Ni₂AuSn₄ [R3̄m, rhombohedral], arsenic replacing gold (As_Au), 1 in 4 by HSE03 => density of states N(E) averaged over approximately E_F ± 0.4 eV 0.321 states/eV per atom
In₂GaAlS₆ [C2/c, monoclinic], (0 1 0)-oriented surface, 7.8 Å film by PBEsol => surface energy per unit area 0.30 J/m2
Tl₂CdGeS₄ [I4̄2m, tetragonal], (1 0 0)-oriented surface, 7.7 Å film by PET-MAD-S 1.6 (machine-learned potential) => surface energy per unit area 0.21 J/m2
Y₇Pt₂Se₂ [Imm2, orthorhombic] by r2SCAN => lattice parameter a 3.914 Å, b-axis lattice constant 15.27 Å, lattice constant c 9.428 Å
Sc2Zr2O7 [C2/m], (110) surface, 10.6 Å film by r²SCAN+rVV10 => electron affinity (EA) 2.64 eV
Ni₆GeTe₂ [I4mm, tetragonal], (1 0 0)-oriented surface, 7.4 Å film by r2SCAN => density of states N(E) averaged over approximately E_F ± 0.2 eV 0.825 states/eV per atom
Mg₆Se₂STe₃ [P31m, trigonal] by PET-MAD-S 1.6 (machine-learned potential) => formation energy -1.28 eV/atom
Ta₃In [P4/mmm, tetragonal], (1 1 0)-oriented surface, 7.2 Å film by HSE06 => theoretical bandgap energy 0.00 eV